{"formula": "monoclinic C16H12CdN2O8", "sg": "P2/c, no. 13", "xc": "r²SCAN+rVV10", "C11 [GPa]": 37.9, "C12 [GPa]": 29.8, "C13 [GPa]": 15.3, "C22 [GPa]": 63.9, "C23 [GPa]": 12.1, "C33 [GPa]": 13.8}
{"formula": "monoclinic Ta3Li2N5", "sg": "C2/m, no. 12", "xc": "r²SCAN", "C44 [GPa]": 172, "C55 [GPa]": 165, "C66 [GPa]": 162, "C15 [GPa]": 9.6, "C25 [GPa]": 13.1, "C35 [GPa]": 33.1}
{"formula": "monoclinic BaTe3O7", "sg": "P2_1/c, no. 14", "xc": "r²SCAN", "C46 [GPa]": -4.3}
{"formula": "Na4Al3Si3O12Br", "sg": "P-43n", "xc": "r²SCAN", "C11 [GPa]": 91.8, "C12 [GPa]": 43.4, "C44 [GPa]": 35.6}
{"formula": "monoclinic HfScLa2As4", "sg": "P2/m, no. 10", "xc": "r²SCAN", "C11 [GPa]": 155, "C12 [GPa]": 45.7, "C13 [GPa]": 62.4, "C22 [GPa]": 154, "C23 [GPa]": 62.5, "C33 [GPa]": 149}
{"formula": "C5H9NS2", "sg": "P-1", "xc": "r²SCAN+rVV10", "C24 [GPa]": -1.9, "C25 [GPa]": -1.5, "C26 [GPa]": -1.4, "C34 [GPa]": -0.7, "C35 [GPa]": -0.8, "C36 [GPa]": -0.1}
{"formula": "NiPtP", "sg": "P21/m", "xc": "r²SCAN", "C11 [GPa]": 230, "C12 [GPa]": 158, "C13 [GPa]": 157, "C22 [GPa]": 266, "C23 [GPa]": 191, "C33 [GPa]": 279}
{"formula": "RbH3P2O6", "sg": "P-1", "xc": "r²SCAN", "C24 [GPa]": -4.3, "C25 [GPa]": 2.5, "C26 [GPa]": -1.2, "C34 [GPa]": -0.7, "C35 [GPa]": -0.6, "C36 [GPa]": -0.4}
{"formula": "tetragonal Au4Cu5Ni", "sg": "P4/mmm, no. 123", "xc": "r²SCAN", "C11 [GPa]": 198, "C12 [GPa]": 144, "C13 [GPa]": 156, "C33 [GPa]": 172, "C44 [GPa]": 73.0, "C66 [GPa]": 53.9}
{"formula": "triclinic MnBi2F12", "sg": "P1, no. 1", "xc": "r²SCAN+U", "C24 [GPa]": 1.1, "C25 [GPa]": -2.6, "C26 [GPa]": -4.2, "C34 [GPa]": 2.9, "C35 [GPa]": -9.1, "C36 [GPa]": 0.6}
{"formula": "tetragonal ZnPt2Ta", "sg": "P4/mmm, no. 123", "xc": "r²SCAN", "C11 [GPa]": 394, "C12 [GPa]": 113, "C13 [GPa]": 171, "C33 [GPa]": 292, "C44 [GPa]": 117, "C66 [GPa]": 68.5}
{"formula": "orthorhombic Pt5Rh2Fe2", "sg": "Fmmm, no. 69", "xc": "r²SCAN", "C44 [GPa]": 120, "C55 [GPa]": 136, "C66 [GPa]": 123}
{"formula": "Ni8GeSi7", "sg": "P-1", "xc": "r²SCAN", "C45 [GPa]": 11.7, "C46 [GPa]": 0.7, "C56 [GPa]": -0.4}
{"formula": "tetragonal InAg2BaTe4", "sg": "I-42m, no. 121", "xc": "r²SCAN+rVV10", "C11 [GPa]": 77.0, "C12 [GPa]": 47.5, "C13 [GPa]": 21.2, "C33 [GPa]": 41.1, "C44 [GPa]": 12.0, "C66 [GPa]": 18.5}
{"formula": "Zr3Zn4Ga2", "sg": "C2/m", "xc": "r²SCAN", "C11 [GPa]": 245, "C12 [GPa]": 66.4, "C13 [GPa]": 43.4, "C22 [GPa]": 241, "C23 [GPa]": 69.0, "C33 [GPa]": 239}
{"formula": "orthorhombic PtYGe2", "sg": "Immm, no. 71", "xc": "r²SCAN", "C11 [GPa]": 202, "C12 [GPa]": 60.2, "C13 [GPa]": 98.2, "C22 [GPa]": 252, "C23 [GPa]": 75.2, "C33 [GPa]": 184}